[B3LYP-D4/C-PCM with no outer waters] [Cu(C10H13N2O8)(H2O)]²⁻ anion in water, distorted tetrahedral, singlet, ligand bound by 1 amine N and 2 carboxyl O, protonated at amine N; ligand, in any protonation state: ethylenediaminetetraacetate: O–H bond length for the most positively charged H = 0.989 Å, zero-point vibrational energy = 720.1 kJ/mol, copper coordination number (CN) = 4